Simulation summary

r²SCAN+rVV10 predicts that an m-HfO2 (-111) slab in vacuum (P21/c, 6 cation layers) (clean surfaces, 2 La substituting for Hf and 1 O vacancy per 44 Å² cell, dopants in the subsurface (second) cation layer) (remark: this method missed its lab check) has a segregation energy from the film's middle (negative if favorable) of -0.259 eV per La.